Calculated properties

Formula; Symmetry; Case; Theory; Remark; Result
CrTi2N3; No. 164; neutral vacancy on the Cr sublattice, 48-site supercell; HSE06; -; "total spin moment m_s of the cell 15.14 μB; highest spin magnetic moment among all atomic sites 2.514 μB"
VZrHf2Se8; No. 10; neutral vacancy on the Hf sublattice (site 1 of 2), 24-site supercell; r2SCAN+D3(BJ); -; total spin moment m_s of the cell 1.063 μB
Bi2MgSrCs2; No. 115; neutral interstitial Bi, 24-site supercell; r2SCAN+rVV10; -; "total spin moment m_s of the cell 1 μB; highest spin magnetic moment among all atomic sites 0.186 μB"
Ge2ZrF8; No. 12; O on the F site (site 3 of 3), site fraction 1/32; r2SCAN; -; "total spin moment m_s of the cell 1 μB; highest spin magnetic moment among all atomic sites 0.203 μB"
In5GaP6; C222; neutral P vacancy (next to 1 Ga and 3 In), 24-atom cell; DD-r2SCANH; doubtful; "total spin moment m_s of the cell 0.000 μB; highest spin magnetic moment among all atomic sites 0.000 μB"
GaInO3 II; -; Re on the Ga site, site fraction 1/6; MVS; doubtful: the moment doesn't fit the electron count, so bands are partly filled on this k-mesh; "total spin moment m_s of the cell 3.538 μB; highest spin magnetic moment among all atomic sites 2.639 μB"
CaSiN2; No. 122; neutral vacancy on the Si sublattice, 64-site supercell; r2SCAN+D4; -; "total spin moment m_s of the cell 4 μB; highest spin magnetic moment among all atomic sites 0.586 μB"
Li5PS; P4/mmm; C substituting for P, 1 in 8; PBEsol; doubtful; "total spin moment m_s of the cell 0.259 μB; highest spin magnetic moment among all atomic sites 0.103 μB"
ordered ZnS0.25Se0.25Te0.5; No. 160; Sb on the Zn site (next to 3 S and 1 Te), site fraction 1/16; r2SCAN+D3(BJ); -; "total spin moment m_s of the cell 1 μB; highest spin magnetic moment among all atomic sites 0.328 μB"
ZrGeO4; I41/a; Mn substituting for Ge, 25% Mn; LDA; -; "total spin moment m_s of the cell 3 μB; highest spin magnetic moment among all atomic sites 2.765 μB"
AgNCO; P21/m; Re substituting for Ag, 1 in 8; rVV10; -; total spin moment m_s of the cell 4 μB
SnSr2Se4; No. 40; P on the Se site (4-fold site), site fraction 1/16; WC; -; "total spin moment m_s of the cell 1 μB; highest spin magnetic moment among all atomic sites 0.457 μB"
MnCaGe2O7; No. 5; vanadium on the Ge site, site fraction 1/6; mTASK; -; "total spin moment m_s of the cell 10 μB; highest spin magnetic moment among all atomic sites 3.923 μB"
MgScSnN3; Cc; C substituting for N (next to 1 Mg, 2 Sc and 1 Sn), 1 in 24; PBEsol; -; "total spin moment m_s of the cell 1 μB; highest spin magnetic moment among all atomic sites 0.440 μB"
WCaO4; No. 15; Ta on the W site, site fraction 1/4; mBJ; -; "total spin moment m_s of the cell 1 μB; highest spin magnetic moment among all atomic sites 0.412 μB"
InGa6AlN8; F-43m; neutral Cu interstitial, 32-atom cell; BEEF-vdW; doubtful; "total spin moment m_s of the cell 0.207 μB; highest spin magnetic moment among all atomic sites 0.014 μB"
stishovite (SiO2); No. 136; H on the O site, x_H = 6.25%; r2SCAN; -; "total spin moment m_s of the cell 1 μB; highest spin magnetic moment among all atomic sites 0.206 μB"
wolframite TaInO4; -; P on the O site (next to 1 In and 2 Ta), x_P = 3.12%; PBEsol; -; "total spin moment m_s of the cell 1 μB; highest spin magnetic moment among all atomic sites 0.388 μB"
HfIn2MgO6; No. 146; neutral vacancy on the In sublattice (site 1 of 2), 40-site supercell; r2SCAN; -; "total spin moment m_s of the cell 3 μB; highest spin magnetic moment among all atomic sites 0.665 μB"
Ag2Rb2GeS4; No. 15; As on the S site (site 2 of 2), site fraction 1/16; LDA; -; "total spin moment m_s of the cell 1 μB; highest spin magnetic moment among all atomic sites 0.564 μB"
wolframite-type MoMgO4; No. 13; Ir on the Mg site, site fraction 1/4; r2SCAN+D3(BJ); -; "total spin moment m_s of the cell 1 μB; highest spin magnetic moment among all atomic sites 0.225 μB"
FeNaS2O8; No. 12; neutral vacancy on the S sublattice, 36-site supercell; LDA; not the ground state; "total spin moment m_s of the cell 13 μB; highest spin magnetic moment among all atomic sites 4.072 μB"
La2MgGeO6; No. 148; Au on the Mg site, site fraction 1/7; TASK; -; "total spin moment m_s of the cell 0.998 μB; highest spin magnetic moment among all atomic sites 0.508 μB"
AlSCl; No. 11; Zn on the Al site, site fraction 1/8; r2SCAN+D3(BJ); -; "total spin moment m_s of the cell 1 μB; highest spin magnetic moment among all atomic sites 0.397 μB"
GaNbF6; No. 148; neutral vacancy on the Ga sublattice, 32-site supercell; MS1; doubtful; "total spin moment m_s of the cell 1 μB; highest spin magnetic moment among all atomic sites 0.183 μB"
TaAlPb2O6; No. 148; neutral Ta on the Pb site, 40-site supercell; r2SCAN; -; "total spin moment m_s of the cell 3 μB; highest spin magnetic moment among all atomic sites 1.215 μB"
WAg2Se4; -; Ta on the W site in a sheet, site fraction 1/4; HSE06; doubtful; total spin moment m_s of the cell 0.999 μB
ScHf2N3; P-3m1; V substituting for Hf, 1 in 8; HISS; -; "total spin moment m_s of the cell 2.278 μB; highest spin magnetic moment among all atomic sites 2.251 μB"
CaCl2; No. 60; Na on the Ca site, site fraction 1/8; r2SCAN+D3(BJ)-ATM; -; "total spin moment m_s of the cell 1 μB; highest spin magnetic moment among all atomic sites 0.129 μB"
TiHf2SiO8; No. 35; neutral vacancy on the O sublattice (site 3 of 4), 24-site supercell; WC; doubtful: the moment doesn't fit the electron count, so bands are partly filled on this k-mesh; "total spin moment m_s of the cell 1.12 μB; highest spin magnetic moment among all atomic sites 0.699 μB"
Na2NiCrF7; Imma; neutral F vacancy (next to 1 Cr), 44-atom cell; PBEsol; "not the ground state; doubtful: the moment doesn't fit the electron count, so bands are partly filled on this k-mesh"; "total spin moment m_s of the cell 20.82 μB; highest spin magnetic moment among all atomic sites 3.021 μB"
ordered AlTa0.5Nb0.5O4; No. 8; neutral vacancy on the Al sublattice (site 1 of 2), 36-site supercell; LDA; -; "total spin moment m_s of the cell 1.067 μB; highest spin magnetic moment among all atomic sites 0.485 μB"